When a surface Ru atom (bonded to O and 9 Ru, and to C of the adsorbate; 1.1 Å below the adsorbate-free surface's top heavy atom; one of 2 alike) beside intact adsorbed CF on (2×2)-O/Ru(0001) (0.25 ML, hcp hollow) (θ = 0.99 nm⁻²) is calculated with r²SCAN+rVV10 (remark: at best metastable, as a reacted form is lower), the ruthenium–oxygen bond length is 2.04 Å, the Ru-Ru bond length (min) is 2.60 Å, the longest Ru–Ru bond length is 2.83 Å and the r(Ru_surf–C_ads) is 2.00 Å.